First-principles data

With HSE06 on r2SCAN+rVV10 geometries, we obtain for a freestanding anatase (I41/amd) TiO2 (001) slab with 5 cation layers (bare) (remark: not checked against measurements; these methods wrongly put other TiO2 phases below rutile) an energy relative to the bulk rutile (P42/mnm) phase of 297.8 meV per cation and an energy of the crystal that it was cut from relative to the bulk rutile (P42/mnm) phase of -91.7 meV per cation.